According to r2SCAN+rVV10, Si0.5Ge0.5(100)-(2×1) with H-capped dimers (one H per dimer atom) and adsorbed BF3 (non-dissociative adsorption, θ = 0.82 nm⁻²) (remark: not checked against measurements; one random arrangement of the alloy) has an adsorption energy, defined as E(adsorbate/surface) − E(surface) − E(free adsorbate) of -0.23 eV.